Simulation summary

* α-quartz SiO2(10-10) with a vicinal silanol density of 7.6 nm⁻², band of the O-H stretch of hydrogen-bonded OH bonded to Hf and Si (the higher in wavenumber of 2 such; one mode per cell) at the reacting site after the step O-H* + HfCl4 → O-HfCl3* + HCl, 1.3 nm² surface cell: rev-vdW-DF2 (remark: such values missed their lab check in r2SCAN+rVV10; the product may have lower forms) harmonic wavenumber 3456 cm-1